Calculated properties

According to PBE, tetragonal K2CdHgCl6 [P4/mmm] has a wavenumber of the lowest-lying optical phonon at the Brillouin zone centre (negative if imaginary) of -38.65 1/cm. At the PBEsol level, Hg3Sb [Pmm2] (on the lattice of Ag3Sb) (remark: doubtful) shows an average vF of 9.933 10⁵ m/s.